| Formula | Case | Theory | Remark | Result |
|---|---|---|---|---|
| a-InGaZnO4 | Ga atom (bonded to 5 O; 3.37 Å from the defect) at an O vacancy holding two H (charge +2; as one H on metal and a hydroxyl; the missing O was bonded to 3 In and 1 Zn; nearest metals In at 2.0 Å, In at 2.3 Å, In at 2.4 Å, Zn at 2.4 Å and Zn at 3.0 Å) | DFT-r2SCAN | such values missed their lab check; a learned potential made the glass | quadrupole coupling C_Q of ⁷¹Ga -22.6 MHz; field-gradient asymmetry η 0.30 |
| a-Ga2O3 | Ga atom (bonded to 5 O at 1.84 to 1.97 Å), no defects, quench #1 | DFT-r2SCAN | such values missed their lab check; a learned potential made the glass | quadrupole coupling C_Q of ⁷¹Ga 18.8 MHz; field-gradient asymmetry η 0.33 |
| amorphous indium-gallium oxide (1:2 In:Ga) | Ga atom (bonded to 4 O; to 5 O without the defect; 2.64 Å from the defect) at interstitial H (charge +1; as a hydroxyl; nearest metals Ga at 2.5 Å, Ga at 2.6 Å, In at 2.7 Å, Ga at 2.7 Å and In at 2.9 Å) | DFT-r2SCAN | such values missed their lab check; a learned potential made the glass; includes a lasting rearrangement of the glass; the sign means little, as η is near 1 | quadrupole coupling C_Q of ⁷¹Ga 13.6 MHz; field-gradient asymmetry η 0.97 |
| non-crystalline In–Ga–Zn oxide with [In]:[Ga]:[Zn] = 1:3:2 | Ga atom (bonded to 4 O; 3.59 Å from the defect) at interstitial H (charge +1; as a hydroxyl; nearest metals Zn at 2.2 Å, Zn at 2.4 Å, Ga at 2.4 Å, Zn at 2.5 Å and Zn at 2.5 Å) | HSE06 on r2SCAN geometries | such values missed their lab check; a learned potential made the glass | quadrupole coupling C_Q of ⁷¹Ga -13.9 MHz |